DFT results

crystal & space group & system & method & remark & result \\
\hline
CaPtRuSi$_2$ & No. 119 & - & MACE-MPA-0 (machine-learned potential) & - & cell volume per atom 17.1 Å^3/atom \\
ordered Mg$_{0.75}$Zn$_{0.25}$Se & No. 166 & - & HISS+SOC & - & theoretical direct band gap 2.494 eV; m$_h$* (harmonic average over directions) 0.734 mₑ \\
Pt$_2$RhTa$_3$ & No. 123 & - & r²SCAN & doubtful & c-axis Drude plasma frequency 5.159 eV \\
AsBa$_2$PS$_6$ & No. 146 & - & rev-vdW-DF2 & without LO-TO splitting & highest Γ-point phonon frequency 585 cm^-1 \\
Ac$_4$Cl$_4$SSe$_3$ & No. 215 & - & GGA-PBEsol & - & v$_t$ (polycrystal) 1.824 km/s; θ$_D$^el 196.8 K \\
AgLaPbSeTe$_2$ & No. 63 & - & HISS+SOC & - & theoretical direct band gap 1.477 eV; m$_h$* (harmonic average over directions) 0.456 mₑ \\
CsKNa2Te2 & P4mm & +2.4% biaxial strain in the (110) plane & HSE & without LO-TO splitting & highest Γ-point phonon frequency 173 cm^-1 \\
AgCaLaMg & No. 216 & - & WC & - & near-Fermi-level density of states (DOS, window half-width ≈ 0.2 eV) 0.764 states/eV per atom; average Fermi velocity 3.502 10⁵ m/s \\